Simulation summary

With DFT-r2SCAN, we obtain for a fluorine interstitial neighboring a beryllium-for-gallium substitution in wurtzite GaN [P6_3mc] (charge -1, Cs symmetry, local vibrational mode: the 4th highest of 7, in a phonon gap) a vibration angle of the defect's Be atom with respect to the c-axis of 72 °.